Rh3Cu4 in I4/mmm, Ag substituting for Rh (next to 8 Cu and 4 Rh), 6.67% Ag; DFT (PBEsol); density of electronic states g(E) within roughly 0.4 eV on either side of the Fermi level: 0.915 states/eV per atom
WMo in Amm2, neutral point defect Mo_W (site 3 of 3), 36-atom host supercell; DFT (PBEsol); density of electronic states g(E) within roughly 0.4 eV on either side of the Fermi level: 0.596 states/eV per atom
Ta3WC3 in R3m, neutral point defect Vac_Ta (site 2 of 3), 28-atom host supercell; DFT (PBEsol); density of electronic states g(E) within roughly 0.4 eV on either side of the Fermi level: 0.387 states/eV per atom
La3Rh2CuIn3 in P31m; HSE12; density of electronic states g(E) within roughly 0.4 eV on either side of the Fermi level: 0.487 states/eV per atom
Ca3Ni7B2 in C2/m, point defect Ag_Ni (12-fold site), site fraction 1/21; DFT (PBEsol); density of electronic states g(E) within roughly 0.4 eV on either side of the Fermi level: 0.393 states/eV per atom
W5Cr3N8 in P3m1; HSE06 hybrid DFT (remark: doubtful: the cell isn't fully relaxed); density of electronic states g(E) within roughly 0.4 eV on either side of the Fermi level: 0.260 states/eV per atom; spin polarization around the Fermi energy: 13.74 %; maximum atom-resolved spin moment: 2.014 Bohr magnetons
Zr3In2Al in P4/mmm, point defect Sn_Al, site fraction 1/4; DFT (PBEsol); density of electronic states g(E) within roughly 0.4 eV on either side of the Fermi level: 0.675 states/eV per atom
La2O in P4/mmm, point defect N_O, site fraction 1/8; HSE06 hybrid DFT; density of electronic states g(E) within roughly 0.4 eV on either side of the Fermi level: 0.717 states/eV per atom
CaSi2 in I41/amd, Sr substituting for Ca, 1 in 18; r2SCAN meta-GGA; density of electronic states g(E) within roughly 0.4 eV on either side of the Fermi level: 0.265 states/eV per atom
Sr2Rh4Sn3Bi in P-4m2, neutral point defect Vac_Sn (4-fold site), 30-atom host supercell; r2SCAN meta-GGA; density of electronic states g(E) within roughly 0.4 eV on either side of the Fermi level: 0.581 states/eV per atom
TaMo3 in P4/mmm; DFT (PBEsol); density of electronic states g(E) within roughly 0.4 eV on either side of the Fermi level: 0.538 states/eV per atom
MgPt3 in Cmmm, neutral Mg-on-Pt antisite (next to 4 Mg and 8 Pt), 32-atom cell; HSE06 hybrid DFT; density of electronic states g(E) within roughly 0.4 eV on either side of the Fermi level: 0.455 states/eV per atom
LaAuGa5 in P4/mmm, neutral point defect Vac_Au, 28-atom host supercell; r2SCAN meta-GGA; density of electronic states g(E) within roughly 0.4 eV on either side of the Fermi level: 0.407 states/eV per atom
C16 Al2Cu, point defect Ta_Cu, doped with 25% tantalum; WC; density of electronic states g(E) within roughly 0.4 eV on either side of the Fermi level: 0.404 states/eV per atom
Sc3Rh2Ag in P4/mmm, neutral point defect Vac_Rh, 24-atom host supercell; BLYP; density of electronic states g(E) within roughly 0.4 eV on either side of the Fermi level: 0.773 states/eV per atom
CoPtSe4, point defect Al_Co in a sheet, site fraction 1/6; DFT (PBEsol); density of electronic states g(E) within roughly 0.4 eV on either side of the Fermi level: 0.719 states/eV per atom
Mg4Au2Ag3 in P-3m1, neutral point defect Mg_Ag (8-fold site), 36-atom host supercell; HSE06 hybrid DFT; density of electronic states g(E) within roughly 0.4 eV on either side of the Fermi level: 0.234 states/eV per atom
NbMoCo4 in R-3m, neutral point defect Co_Nb, 36-atom host supercell; HSE06 hybrid DFT; density of electronic states g(E) within roughly 0.4 eV on either side of the Fermi level: 0.471 states/eV per atom; spin polarization around the Fermi energy: -0.92 %; net spin magnetic moment per cell: 52.76 Bohr magnetons; maximum atom-resolved spin moment: 2.157 Bohr magnetons
Rb2NaNbOF5 in I4mm, point defect S_F (4-fold site), site fraction 1/20; vdW-DF (remark: doubtful: the average over energy may be far from the value at the Fermi level itself, and can even change the other way); density of electronic states g(E) within roughly 0.4 eV on either side of the Fermi level: 0.276 states/eV per atom
C15 TiCo2 in Fd-3m, point defect Mg_Ti, site fraction 1/8; r2SCAN meta-GGA; density of electronic states g(E) within roughly 0.4 eV on either side of the Fermi level: 1.315 states/eV per atom
HfTa2Nb3C6 in P3m1, point defect Ge_C (site 5 of 6), site fraction 1/24; HSE06 hybrid DFT; density of electronic states g(E) within roughly 0.4 eV on either side of the Fermi level: 0.256 states/eV per atom
Y5Ru4Ga in P4/mmm, neutral point defect Vac_Y (13-fold site), 40-atom host supercell; r2SCAN meta-GGA; density of electronic states g(E) within roughly 0.4 eV on either side of the Fermi level: 0.666 states/eV per atom
Co4InSe8 in F-43m, neutral point defect Vac_Co, 26-atom host supercell; r²SCAN+rVV10; density of electronic states g(E) within roughly 0.4 eV on either side of the Fermi level: 0.566 states/eV per atom
Sn2Si4CGe5 in R3, point defect Sb_Sn (next to 4 Ge), doped with 12.5% antimony; r²SCAN+SOC; density of electronic states g(E) within roughly 0.4 eV on either side of the Fermi level: 0.174 states/eV per atom
TaW4S9Te in R3m, neutral point defect F_i, 45-atom host supercell; HSE06 hybrid DFT (remark: doubtful: the cells may differ in a second way, such as a distortion that only some of them made, so their differences needn't come from the stated change); density of electronic states g(E) within roughly 0.4 eV on either side of the Fermi level: 0.171 states/eV per atom
delta-Al3Ni2 in P-3m1; r2SCAN meta-GGA; density of electronic states g(E) within roughly 0.4 eV on either side of the Fermi level: 0.268 states/eV per atom
RhNiCu2 in I-4m2, point defect Ir_Rh, site fraction 1/8; DFT (PBEsol); density of electronic states g(E) within roughly 0.4 eV on either side of the Fermi level: 1.152 states/eV per atom; spin polarization around the Fermi energy: -25.25 %; net spin magnetic moment per cell: 8.666 Bohr magnetons; maximum atom-resolved spin moment: 0.561 Bohr magnetons
Pt2Se3Te in P2/m, point defect Br_Te, site fraction 1/4; HSE06 hybrid DFT; density of electronic states g(E) within roughly 0.4 eV on either side of the Fermi level: 0.251 states/eV per atom
Sc4AuZnGa2 in R-3m, neutral Sc vacancy (next to 3 Au, 4 Ga and 1 Zn), 32-atom cell; r2SCAN meta-GGA; density of electronic states g(E) within roughly 0.4 eV on either side of the Fermi level: 0.592 states/eV per atom
YAuSi in P-6m2; HSE12s; density of electronic states g(E) within roughly 0.4 eV on either side of the Fermi level: 0.452 states/eV per atom
Ta2Mo3 in I4/mmm; optB86b-vdW; density of electronic states g(E) within roughly 0.4 eV on either side of the Fermi level: 0.562 states/eV per atom
HfTa2Te6 in C2/m; r²SCAN+D3(BJ); density of electronic states g(E) within roughly 0.4 eV on either side of the Fermi level: 0.491 states/eV per atom